{"formula": "Hg1 Te6 Zn5", "sg": "No. 8", "xc": "MS2", "computed band-gap energy [eV]": 1.0}
{"formula": "Ba1 Hf2 O6 Sr1", "sg": "No. 123", "case": "+2% uniaxial strain along [110]", "xc": "HSE06@PBE", "remark": "doubtful: the cells may differ in a second way, such as a distortion that only some of them made, so their differences needn't come from the stated change", "computed band-gap energy [eV]": 5.3}
{"formula": "GeSi3O8", "sg": "C2", "xc": "PBE", "computed band-gap energy [eV]": 4.9}
{"formula": "Al2 K2 O3 S1", "sg": "No. 166", "xc": "PBE0@PBE", "computed band-gap energy [eV]": 4.8}